First-principles data

r²SCAN gives IrPd2Al4 (Cmmm, No. 65) a ⟨q_Bader⟩(Ir) of -3.46 e, a ⟨q_Bader⟩(Pd) of -2.14 e and a ⟨q_Bader⟩(Al) of 1.93 e.
r²SCAN gives Ba5Ga5Bi (P-6m2) a ⟨q_Bader⟩(Ba) of 1.09 e, a ⟨q_Bader⟩(Ga) of -0.71 e and a ⟨q_Bader⟩(Bi) of -1.88 e.